Calculated properties

compound & symmetry & system & method & remark & result \\
\hline
Al(acac)I2 adsorbed on Al/Cu-terminated η2-CuAl(001) (axes b < c < a) & - & acac: acetylacetonate & r2SCAN+rVV10//rev-vdW-DF2 & the same calculation in rev-vdW-DF2 missed its lab check on binding energies; some starts fell apart, so it may be short-lived & harmonic-oscillator adsorption free energy at 10 Pa, 200 °C -0.94 eV; harmonic-oscillator adsorption free energy at 10 Pa, 300 °C -0.61 eV; harmonic-oscillator adsorption free energy at 10 Pa, 400 °C -0.29 eV \\
gas-phase dissociation W(CO)5(PMe3) → W(CO)4(PMe3) + CO & - & - & ωB97M-V//ωB97X-D3(BJ) & not checked against measurements & bond cleavage energy at 0 K 1.93 eV \\
amorphous Ga$_2$O$_3$ (a-Ga$_2$O$_3$) & - & O atom (neighbours Ga at 1.83 Å (which has 4 O), Ga at 1.88 Å (4 O), Ga at 1.90 Å (4 O); 3.37 Å from the defect) at an O vacancy holding one H (charge -1; as H on metal; the missing O was bonded to 3 Ga; nearest metals Ga at 1.9 Å, Ga at 2.0 Å, Ga at 2.2 Å, Ga at 3.0 Å and Ga at 3.2 Å) & LAK on r2SCAN geometries & such values missed their lab check; a learned potential made the glass; metals trap two of the electrons & ¹⁷O quadrupolar coupling constant C_Q 5.49 MHz; electric-field-gradient (EFG) asymmetry η 0.46 \\
Ru(0001) with 1 ML of H in fcc sites & - & C atom (bonded to 3 H and Al) of intact adsorbed AlMeCl2, surface coverage 0.99 nm⁻² & PBEsol ΔSCF on r2SCAN+rVV10 geometries & its lab check passed, but had no case like this & BE(C 1s) relative to the Fermi edge with single-line experimental calibration 282.65 eV \\
O vacancy with added H near the interface of nitrided SiO2 on the polar faces of 4H-SiC & - & 0.6 Å inside the nitrided a-SiO$_2$ layer from interface 2, the (000-1) C face of 4H-SiC & HSE06 & one site in one model & net spin magnetic moment in charge state 0 1 Bohr magnetons; H–C bond length, the shortest bond of the H atom, in charge state 0 1.096 Å; intrinsic atomic orbital charge, H atom, q = 0 0.21 e; largest Hirshfeld-projected spin on any one atom, an Si atom, charge state 0 0.65 Bohr magnetons \\
bare Rh(111) surface & - & ordered monolayer of the carboxylic acid C9H18O2 (R-COOH → RCOO* + ½ H2, R = octyl), 1-molecule cell, 4.02 molecules/nm² & rev-vdW-DF2 & this kind of calculation missed its lab check & adlayer thickness from the outermost atom of the uncoated surface to that of the adsorbates, disregarding hydrogen 10.0 Å \\
theta-Al$_2$O$_3$ & C2/m, monoclinic & Mg-on-Al substitution complexed with a Si-on-Al substitution (MgAl–SiAl), q = -1, S = 1/2, 4-fold and 6-fold coordinated Al sites with mean O–Al distances of 1.77 and 1.93 Å, approximate C1 symmetry & HSE06 & this charge is never the stable one & total net spin on aluminum atoms 0.21 electrons; total net spin on magnesium atoms 0.00 electrons; total net spin on oxygen atoms 0.41 electrons; total net spin on silicon atoms 0.38 electrons \\
diamond cubic Si & - & S at a substitutional site complexed with Zn at a substitutional site (SSi–ZnSi), charge +1, spin 1/2, about Cs symmetry, nucleus: Si with 4 Si at 2.35 to 2.36 Å, 3.81 Å from the atom with the most spin, mean of 2 alike, the higher in isotropic coupling's size of 2 such & DD-PBE0 on HSE06 geometries & probably depends on the cell's size & Voronoi spin population of the atom 0.018 electrons \\
cubic BAs & - & Sr-on-B substitution (SrB) & r2SCAN with HSE06 band edges & this method missed its lab check on levels & ZPL (h⁺ capture at q = -1) 1.00 eV \\
monoclinic ZrO$_2$ & P2$_1$/c, monoclinic & Al-on-Zr substitution complexed with an Y-on-Zr substitution (AlZr–YZr), charge -1, spin 1/2, about C1 symmetry, nucleus: Al with 6 O at 1.86 to 2.12 Å, part of the defect, 1.89 Å from the atom with the most spin & PBEsol on HSE06 geometries & this charge is never the stable one & ²⁷Al quadrupolar coupling constant -3.22 MHz; Voronoi spin population of the atom -0.004 electrons \\
initially bare diamond(100), with symmetric dimers (2×1), after adsorbing 1.0 HCl per nm² & - & periodic surface cell, 1.01 nm² in area & r2SCAN+rVV10 & r2SCAN+rVV10's magnetism here may be an artefact; this method missed its lab check on level shifts & valence band maximum of the slab's upper half relative to vacuum -5.92 eV; CBM of the slab's upper half vs. vacuum -4.01 eV \\
an O vacancy near the interface of orthorhombic HfO2(100) on amorphous SiO2 & - & 5.8 Å into the orthorhombic HfO2 from interface 1, at a site bonded to 3 Hf & HSE06 & one site in one model; this method missed its lab check & isotropic HFCC (177Hf) of the atom with the largest spin population, charge state -1 -39.4 MHz \\
α-cristobalite SiO$_2$(101) surface with 4.9 single silanol groups per nm² & - & band of the bend of OH bonded to Al and Si (one mode per cell) at the reacting site after the step O-SiMe3* + AlCl3 → O-AlCl2* + SiMe3Cl (earlier: SiMe3(NMe2) binds at O-H and loses NMe2 as HNMe2), computational cell 1.6 nm² in area & PBEsol & such values missed their lab check in r2SCAN+rVV10; the product may have lower forms & harmonic frequency 1335 cm-1 \\
reaction Co(tmeda)Cl* → Co(tmeda)* + Cl* on Co/Si-terminated CoSi2(110) & - & tmeda: tetramethylethylenediamine & rev-vdW-DF2 & this method missed its lab check; only an estimate, as no saddle converged & reaction barrier measured from the adsorbed reactant 0.12 eV \\
wurtzite GaN with Ca on 16.7% of the cation sites and Zr on 16.7% of the cation sites & - & (0001) film at 0% biaxial strain, one quasi-random Ga32Ca8Zr8N48 cell & r²SCAN & not checked against measurements & unit-cell dimension a 3.363 Å; unit-cell dimension along the c axis 5.307 Å \\
reaction of Si(CH$_3$)$_2$(NH$_2$)$_2$ with NH$_3$ to form Si(CH$_3$)(NH$_2$)$_3$ and CH$_4$ in the gas phase & - & - & r2SCAN-D4//ωB97X-D3(BJ) & - & enthalpy change of the reaction at 298 K -70.7 kJ mol⁻¹ \\
gaseous NbCl4(OtBu)⁻ & - & doublet, anion of: (tert-butoxo)tetrachloroniobium & ωB97X-D3(BJ) & - & zero point energy (ZPE) 3.571 eV \\
layer of adsorbed NH$_2$ on the Al/Cu-terminated (101) facet of θ-CuAl$_2$ & - & slab area 1.41 × 10⁻¹⁴ cm² per cell & rev-vdW-DF2 & the surface itself rearranges & WF at 8.5 per nm² 2.35 eV; WF at 9.9 per nm² 2.20 eV; mean atoms-in-molecules (Bader) net charge per adsorbate at 9.9 per square nanometre -0.81 e \\
tetragonal SrTiO$_3$ & I4/mcm, tetragonal & Cr-on-Ti substitution (CrTi), N↑ − N↓ equivalent to 1 μB at q = +1 and 2 μB at q = 0 & r²SCAN & the carrier changes its orbital on the way; depends on the cell's size; may include a distortion of the host itself; such barriers missed their lab check, and real ones can be far lower & classical electron-capture energy barrier from the crossing of the configuration-coordinate curves, initial charge +1 0.10 eV; electron capture barrier from Marcus theory (initial charge state +1) 0.12 eV; non-radiative hole-capture barrier by Marcus theory, starting from charge state 0 0.01 eV \\
gas-phase protolysis NiH(tmeda)Cl + H2 → NiH2(tmeda) + HCl & - & tmeda: tetramethylethylenediamine & PBE0-D3(BJ)//ωB97X-D3(BJ) & the same calculation in ωB97M-V missed its lab check on transition metals' reaction enthalpies; a ground state's spin is unsure & enthalpy change of the reaction at 298 K 139.3 kJ mol⁻¹ \\
4H-SiC(0001), with one H on each top Si atom & - & recoil ejection of SiH from the surface, kick 25° from the outward normal at a random open azimuth to the group SiH as a whole, which has 3 Si-C bonds to the surface and whose Si lies 1.49 Å below the highest atom, 0.98 nm² cell at 0 K, one trajectory after a recoil of 14.91 eV & r2SCAN molecular dynamics & - & atomic-sphere magnetic moment of the SiH group at t = 83.75 fs 0.25 Bohr magnetons; atomic-sphere magnetic moment of the SiH group at t = 103.76 fs 0.27 Bohr magnetons \\
the gas-phase dissociative electron attachment e⁻ + Pt(CO)2(thf) → Pt(CO)2⁻ + THF & - & thf: tetrahydrofuran & r2SCAN-D4//ωB97X-D3(BJ) & not checked against measurements & thermodynamic threshold (T = 0 K) -0.75 eV \\
the aqueous cleavage of the Si-Si bond of SiH3-SiH3 (a cluster model of silicon) by HF2⁻ & - & 2 further explicit waters, etchant at 1 mol/L, associative path & PBE0-D3(BJ)/SMD//B3LYP-D4 & this method missed its lab check; the change with temperature is unreliable & per-bond log10 TST rate (rate in s⁻¹) for 1 M etchant at T = 80 °C -3.4 \\
the aqueous cleavage of the Nb-N bond of NbO(OH)2-NHNbO(OH)2 (a cluster model of the oxidised surface of a nitride of Nb) by water & - & 3 further explicit waters, in pure water, hydrolysis & PBE0-D3(BJ)/SMD//B3LYP-D4 & this method missed its lab check; includes the metal's uptake of water; the metal may hold too few waters; forms with a further bridge, which can be much lower, were left out & reactant-complex free energy at 25 °C, referenced to the free reactants -56.9 kJ mol⁻¹; relative Gibbs free energy of the Nb–N cleavage TS at 25 °C (separated reactants = 0) -30.8 kJ mol⁻¹; G(product complex) − G(separated reactants) at 25 °C -109.2 kJ mol⁻¹ \\